Calculated properties

With r2SCAN meta-GGA, we obtain for a neutral oxygen monovacancy in yttrium oxyorthogermanate (Y2GeO5) in C2/c a total magnetic moment change ΔM upon vacancy formation of 0.00 Bohr magnetons.

With band alignment (HSE06, as a correction to r2SCAN+rVV10), we obtain for the (001) surface plane of InKSe2 in C2/c (atoms: as cut, against: water) a HER driving force of conduction-band electrons at pH 7 from HSE06 of 0.83 eV, a HSE06 driving force for water oxidation at pH 7 of 0.48 eV and a lesser of the available HER and OER overpotentials in neutral water at the HSE06 level of 0.48 eV.

With r2SCAN meta-GGA, we obtain for the (31-6) surface plane of AcRhSi3 in C2/m a WF of 3.5 eV.

Calculations on Ti3WN4 in I-43m with r2SCAN meta-GGA yield a bulk modulus B0 of 308 GPa.

With r2SCAN+rVV10, we obtain for Hg3Na16Te8 in R3m a density of 3.95 g/cm³, an energy relative to competing phases of 24 meV atom⁻¹, an energy of cohesion of 2.45 eV atom⁻¹ and a total density of states (TDOS) at EF of 0.02 per eV per atom.

With r2SCAN+U, we obtain for CaLaNiTaO6 in Pc a bulk modulus B0 of 165 GPa.

With r2SCAN meta-GGA, we obtain for Ti8Ga5N4 in P-6m2 an enthalpy of formation of -1.2 eV atom⁻¹.

With derived from the study of a defect (r2SCAN+rVV10, against HSE06's band edges), we obtain for calcium incorporated on the potassium sublattice in ordered Cs0.75K0.25Au in P4/mmm a formation energy of the donor in its ionized state for EF at the bottom of the conduction band of 0.23 eV.

With r2SCAN meta-GGA, we obtain for the (012) surface of La4NiN2 in Cmcm a γ_surf of 0.7 J m⁻².

With derived from HSE06, and from the study of doping limits (r2SCAN+rVV10, against HSE06's band edges), we obtain for AgGa5Se8 in P1 an energy difference between the n-type and p-type doping limits of 0.47 eV.

With r2SCAN meta-GGA, we obtain for AgPbSc6 in P-6m2 an enthalpy of formation of -0.2 eV atom⁻¹.

With r2SCAN meta-GGA, we obtain for Cu3LiS7Si2Zn in Cc an enthalpy of formation of -0.7 eV atom⁻¹.